Computed values

We ran LDA on monoclinic ordered PtS0.75Se1.25 in Pm and found that its density of states within about 0.4 eV of the Fermi level is 0.170 states/eV per atom. When Fe_Co in tetragonal Al5CoNb in P4/mmm (substituted fraction x = 1/4) is calculated with PBEsol, the density of states within about 0.4 eV of the Fermi level is 0.494 states/eV per atom. We ran HSE06 on a neutral In-on-Al antisite in ZrZnInAl in Pmmm (32-atom cell) and found that its density of states within about 0.4 eV of the Fermi level is 0.224 states/eV per atom. We ran AM05 on tetragonal Co3FeSc4 in I4/mmm and found that its density of states within about 0.4 eV of the Fermi level is 0.885 states/eV per atom. We ran PBEsol on As_P (4-fold site) in CaBe2Ge2-type Co2ThP2 (substituted fraction x = 1/12) and found that its density of states within about 0.4 eV of the Fermi level is 0.423 states/eV per atom, its spin polarisation near the Fermi level is 3.61 %, its net spin moment of the cell is 3.301 μB and its largest spin moment on one atom is 0.661 μB. When tetragonal InPd2Np2 in P4/mbm is calculated with HISS (remark: not the ground state), the density of states within about 0.4 eV of the Fermi level is 0.459 states/eV per atom, the spin polarisation near the Fermi level is 7.31 % and the largest spin moment on one atom is 3.709 μB. When V_Ni^{0} (next to 10 Fe and 2 Ni) in orthorhombic Ni3Fe5 in Cmmm (32-atom simulation cell) is calculated with PBEsol, the density of states within about 0.4 eV of the Fermi level is 1.199 states/eV per atom, the spin polarisation near the Fermi level is -15.05 %, the net spin moment of the cell is 55.26 μB and the largest spin moment on one atom is 2.525 μB. We ran PBEsol on Hf_Ta in cubic IrTa3 in Pm-3n (substituted fraction x = 1/24) and found that its density of states within about 0.4 eV of the Fermi level is 0.540 states/eV per atom. When monoclinic AgMgF4 in P2_1/c is calculated with r2SCAN+SOC, the density of states within about 0.4 eV of the Fermi level is 0.302 states/eV per atom. We ran PBEsol on V_As^{0} (site 2 of 3) in trigonal NbTa5As3P3 in P3m1 (36-atom simulation cell) and found that its density of states within about 0.4 eV of the Fermi level is 0.279 states/eV per atom. We ran LDA on cubic GaRhFeZr in F-43m and found that its density of states within about 0.4 eV of the Fermi level is 0.424 states/eV per atom. We ran PBEsol+D3(BJ) on Na_Mg in monoclinic BiAuMgTe3 in P2_1/m (substituted fraction x = 1/4) and found that its density of states within about 0.4 eV of the Fermi level is 0.122 states/eV per atom. We ran optB88-vdW on Au_Pd in Heusler InPd2Sc (substituted fraction x = 1/16) and found that its density of states within about 0.4 eV of the Fermi level is 0.533 states/eV per atom. We ran PBEsol on Mg5La6Ag in Cmmm and found that its density of states within about 0.4 eV of the Fermi level is 1.016 states/eV per atom. When hexagonal VMo3S6Se2 in P-6m2 is calculated with rVV10, the density of states within about 0.4 eV of the Fermi level is 0.127 states/eV per atom, the spin polarisation near the Fermi level is -10.26 % and the largest spin moment on one atom is 0.882 μB. When LaYIn6 in P4/mmm is calculated with LDA, the density of states within about 0.4 eV of the Fermi level is 0.452 states/eV per atom. When Zr2V3Cr in R-3m is calculated with PBEsol, the density of states within about 0.4 eV of the Fermi level is 1.432 states/eV per atom. We ran optB88-vdW on triclinic Sn2Si4C3Ge3 in P1 and found that its density of states within about 0.4 eV of the Fermi level is 0.194 states/eV per atom. We ran r2SCAN on trigonal Mn3Cr2V4 in P-3m1 and found that its density of states within about 0.4 eV of the Fermi level is 0.650 states/eV per atom. We ran r2SCAN on monoclinic Hf5Se8 in C2/m and found that its density of states within about 0.4 eV of the Fermi level is 0.378 states/eV per atom. We ran PBEsol on Li_Ca in cubic ordered Ba0.875Ca0.125 in Fm-3m (substituted fraction x = 1/4) and found that its density of states within about 0.4 eV of the Fermi level is 1.660 states/eV per atom. We ran r2SCAN on V_Zr^{0} in rhombohedral Nb5Zr2C3 in R-3m (40-atom simulation cell) and found that its density of states within about 0.4 eV of the Fermi level is 0.687 states/eV per atom. When Ge_Ga^{0} (5-fold site) in orthorhombic Ga3Zn4Ba2Ge in C222 (30-atom simulation cell) is calculated with LDA, the density of states within about 0.4 eV of the Fermi level is 0.406 states/eV per atom. When SrIr5Zn7 in C2 is calculated with OFR2, the density of states within about 0.4 eV of the Fermi level is 0.567 states/eV per atom. We ran r2SCAN on hexagonal MoZrN2 in P-6m2 and found that its density of states within about 0.4 eV of the Fermi level is 0.386 states/eV per atom. We ran SOGGA11 on ZrRuCo4 in F-43m and found that its density of states within about 0.4 eV of the Fermi level is 1.433 states/eV per atom, its spin polarisation near the Fermi level is -44.23 % and its largest spin moment on one atom is 1.441 μB. When a neutral Ir interstitial in BaIrGa2 in P63/mmc (32-atom cell) is calculated with r2SCAN, the density of states within about 0.4 eV of the Fermi level is 0.524 states/eV per atom. When trigonal ordered Hf1.5Zr1.5CN2 in P3m1 is calculated with HSE06, the density of states within about 0.4 eV of the Fermi level is 0.221 states/eV per atom. We ran r2SCAN on Ta substituting for Sc in rock-salt ScN in Fm-3m (1 in 16) and found that its density of states within about 0.4 eV of the Fermi level is 0.117 states/eV per atom. When In_Ag^{0} in cubic In2Ag in Fm-3m (24-atom simulation cell) is calculated with HISS (remark: doubtful), the density of states within about 0.4 eV of the Fermi level is 0.338 states/eV per atom. We ran PBEsol on Ni_Cu (site 3 of 3) in trigonal Cu2IrMg3 in P-3m1 (substituted fraction x = 1/12) and found that its density of states within about 0.4 eV of the Fermi level is 0.352 states/eV per atom. We ran v2-sregTM on Au_Cu (site 2 of 2) in monoclinic ordered Ba0.5Sr1.5Cu in C2/m (substituted fraction x = 1/12) and found that its density of states within about 0.4 eV of the Fermi level is 0.926 states/eV per atom.